PET-MAD-S 1.6 (machine-learned potential) gives a neutral La vacancy (20-fold site) in LaIr3 (C2/m) (36-atom cell, Ir-rich) an E_f of 2.79 eV.
PBEsol predicts that a neutral Ga vacancy (site 3 of 3) in Ga3AlAs4 (P3m1) (32-atom cell, from the pure elements) (remark: doubtful) has an E_f of 3.17 eV.
RPBE predicts that a neutral Nb-on-Si antisite in NbSi₂ (niobium disilicide) (P3₂12) (27-atom cell, Nb-rich growth conditions) (remark: doubtful: it includes the strain energy of another functional's geometry) has an E_f of 1.42 eV.
PBE predicts that a neutral Zn vacancy in wurtzite zinc telluride (P6₃mc) (Zn-rich chemical potentials, 36 atoms per supercell, biaxial ε_∥ = +1% in (0001)) has an E_f of 2.33 eV.
SevenNet-0 (machine-learned potential) gives a neutral Cu interstitial in wurtzite ZnSe (P63mc) (36-atom cell, Se-rich) an E_f of 1.19 eV.
revPBE predicts that a neutral Zn vacancy (site 2 of 2) in MnZnO₂ (manganese zinc oxide) (P1) (vs. pure elements, 32 atoms/cell) (remark: doubtful: it includes the strain energy of another functional's geometry) has an E_f of 2.47 eV.
MACE-MPA-0 (machine-learned potential) gives a neutral O interstitial in β-Y2Si2O7 (C2/m) (33-atom cell, from the pure elements) an E_f of 1.23 eV.
r2SCAN predicts that a neutral N vacancy (site 2 of 4) in Ge3N4 (P31c) (28-atom cell, N-rich) has an E_f of 3.29 eV.
r2SCAN predicts that a neutral Si vacancy (site 4 of 5) in W4GeSi7 (Amm2) (24-atom cell, from the pure elements) has an E_f of 2.65 eV.
r2SCAN gives a neutral Al vacancy (site 5 of 6) in Ta2NbWAl12 (Pmmm) (32-atom cell, from the pure elements) (remark: doubtful: it includes the strain energy of another functional's geometry) an E_f of 1.53 eV.
PET-OMat-S (machine-learned potential) gives a neutral Ge vacancy in GeSi₂N₄ (P2₁/m) (vs. pure elements, 28 atoms/cell) an E_f of 8.77 eV.
PBE predicts that a neutral N vacancy (site 1 of 8) in ordered Si₀.₅Ge₂.₅N₄ (Pm) (vs. pure elements, 28 atoms/cell) has an E_f of 3.11 eV.
PBE predicts that a neutral O interstitial in β-strontium disilicide (30-atom cell, Sr-rich growth conditions) has an E_f of -3.10 eV.
PBE predicts that a neutral Sb vacancy in ordered InSb₀.₅As₀.₅ (P-4m2) (vs. pure elements, 32 atoms/cell) has an E_f of 2.03 eV.
rev-vdW-DF2 predicts that a neutral Pt-on-Se antisite (next to 3 Hf) in HfPtSe₄ (hafnium platinum selenide) (P-3m1) (vs. pure elements, 24 atoms/cell) has an E_f of 1.48 eV.
PBE+D3(BJ) gives a neutral I-on-S antisite (site 3 of 4) in ordered SbSBr₀.₂₅I₀.₇₅ (Pm) (vs. pure elements, 24 atoms/cell) an E_f of 1.12 eV.
revTPSS gives a neutral P vacancy in Cd₂PI (P3m1) (vs. pure elements, 36 atoms/cell) (remark: doubtful: it includes the strain energy of another functional's geometry) an E_f of 0.92 eV.
GFN1-xTB (tight binding) predicts that a neutral monovacancy in diamond-cubic germanium (vs. pure elements, 54 atoms/cell) has an E_f of 0.64 eV. Measurements on Ge (Fd-3m) find a vacancy formation energy of 2 eV (quenching).
PBE predicts that a neutral Zn-on-Cd antisite in ordered Cd₀.₂₅Zn₀.₇₅O (P3m1) (vs. pure elements, 32 atoms/cell) (remark: doubtful: it includes the strain energy of another functional's geometry) has an E_f of -1.63 eV.
r2SCAN predicts that a neutral Si vacancy in cubic trivanadium silicide (32-atom cell, Si-rich growth conditions) has an E_f of 5.22 eV.
SevenNet-0 (machine-learned potential) gives a neutral O vacancy (site 4 of 6) in Ba₂SrTi₃O₉ (barium strontium titanium oxide) (P4mm) (vs. pure elements, 30 atoms/cell) an E_f of 4.90 eV.
PET-OMAD-S (machine-learned potential) predicts that a neutral Se-on-S antisite (site 1 of 3) in ordered GaSe₀.₂₅S₀.₇₅ (P3m1) (vs. pure elements, 32 atoms/cell) (remark: doubtful: it includes the strain energy of another functional's geometry) has an E_f of 0.21 eV.
PET-OMAD-S (machine-learned potential) predicts that a neutral Ga-on-Sb antisite (next to 3 Al and 1 Ga) in Al₅GaAs₄Sb₂ (P1) (vs. pure elements, 24 atoms/cell) has an E_f of 1.71 eV.
r²SCAN+rVV10 gives a neutral Te vacancy in SnMgSTe (R3m) (28-atom cell, from the pure elements) an E_f of 1.71 eV.
rev-vdW-DF2 gives a neutral Se vacancy (next to 6 Sb) in GeSb₂Se₄ (R3m) (vs. pure elements, 28 atoms/cell) an E_f of 1.73 eV.
PBEsol predicts that a neutral B interstitial in K₃B₂Ta₂NbO₁₂ (Amm2) (vs. pure elements, 40 atoms/cell) has an E_f of 2.99 eV.
r2SCAN predicts that a neutral N vacancy (next to 6 Mo) in VMo₃N₄ (vanadium molybdenum nitride) (P-3m1) (vs. pure elements, 32 atoms/cell) has an E_f of 1.72 eV.
r2SCAN predicts that a neutral F vacancy in Rb3KH2F2 (I4/mmm) (32-atom cell, from the pure elements) has an E_f of 6.34 eV.
MACE-MPA-0 (machine-learned potential) predicts that a neutral Sc-on-Th antisite in ThSc3As4 (Pm-3m) (32-atom cell, from the pure elements) has an E_f of -0.64 eV.
PBE gives a neutral O vacancy (next to 2 Hf) in HfZrO4 (P-4m2) (24-atom cell, from the pure elements) (remark: doubtful: it includes the strain energy of another functional's geometry) an E_f of 5.87 eV.
PET-OMat-S (machine-learned potential) predicts that a neutral Cd-on-As antisite in CaCd₂As₂ (calcium cadmium arsenide) (P-3m1) (vs. pure elements, 30 atoms/cell) has an E_f of 2.31 eV.
PBEsol predicts that a neutral H interstitial in BaSrBiCl (barium strontium bismuth chloride) (P4/mmm) (vs. pure elements, 32 atoms/cell) (remark: doubtful) has an E_f of -0.05 eV.